Computed values

[DFT-r2SCAN] CuLiO6Ta2 (R3): volume = 10.8 Å³ per atom
[DFT-r2SCAN] ordered Cd0.5Zn0.5Se (I-42d), (100) surface plane: surface energy = 0.52 J/m²